First-principles data

W3HfSe6Te2 [#25] / DFT (PBE) / DOS within ~0.4 eV of E_F: 0.301 states/eV per atom
MoAl12 [#204], uniaxial [111] strain of -1% / DFT (PBEsol) / DOS within ~0.4 eV of E_F: 0.318 states/eV per atom / E_strain: 0.674 meV per atom / uniaxial normal stress (compression negative): -1.325 GPa
Mg4VN4 [#215], FM ordering / DFT (LDA) / DOS within ~0.4 eV of E_F: 0.340 states/eV per atom / DOS spin polarization near E_F: 76.55 % / maximum atom-resolved spin moment: 0.835 Bohr magnetons
RuIr2NbO8 [#35] / LAK / DOS within ~0.4 eV of E_F: 0.282 states/eV per atom / DOS spin polarization near E_F: 9.80 % / maximum atom-resolved spin moment: 1.100 Bohr magnetons
TaZrN2 [#174] / WC / DOS within ~0.4 eV of E_F: 0.361 states/eV per atom
MgCu2O3 [Pmmn], +1.5% biaxial strain in the (001) plane / DFT (PBE) / DOS within ~0.4 eV of E_F: 0.365 states/eV per atom
MnPtAs [F-43m], spins ferromagnetic / MS2 / DOS within ~0.4 eV of E_F: 0.318 states/eV per atom / DOS spin polarization near E_F: 61.91 % / maximum atom-resolved spin moment: 3.838 Bohr magnetons
HfZrSi2 [#26] / DFT (PBE) / DOS within ~0.4 eV of E_F: 0.289 states/eV per atom
cobalt digermanide [#64], at 8 GPa / TPSS / DOS within ~0.4 eV of E_F: 0.367 states/eV per atom
Hf2Ti3TaN6 [#8] / WC / DOS within ~0.4 eV of E_F: 0.372 states/eV per atom
HfTi5Si6 [#47], at 10 GPa / rSCAN / DOS within ~0.4 eV of E_F: 0.498 states/eV per atom
ZrFe4Al8 [#139], NSP calculation / LAK (remark: doubtful: the average over energy may be far from the value at the Fermi level itself, and can even change the other way) / DOS within ~0.4 eV of E_F: 0.874 states/eV per atom
Si6Ge5Sn [#156], +2% axial strain along [0001] at fixed cross-section / GFN1-xTB (tight binding) / DOS within ~0.4 eV of E_F: 0.103 states/eV per atom
Ga6N5As [P3m1] / DFT (PBEsol) / DOS within ~0.4 eV of E_F: 0.119 states/eV per atom
TiTaNbCo9 [#99] / revPBE+SOC / DOS within ~0.4 eV of E_F: 1.099 states/eV per atom
GePtS2Se2 [P3m1], -1.5% biaxial strain in the (0001) plane / PBE+D3(BJ) (remark: doubtful: the average over energy may be far from the value at the Fermi level itself, and can even change the other way) / DOS within ~0.4 eV of E_F: 0.178 states/eV per atom